The Mg(B)–N(B) pair in h-boron nitride [No. 194] (at the measured lattice, charge +2, spin 1/2, about C1 symmetry, nucleus: B with 3 N at 1.43 to 1.46 Å, 1.43 Å from the atom with the most spin) was studied in r2SCAN on HSE06 geometries (remark: in a test radical the isotropic part was over 25% off the all-electron value), where its a_iso(¹¹B) equals -17.3 MHz and its b(¹¹B) (A∥ = a + 2b) equals 5.00 MHz.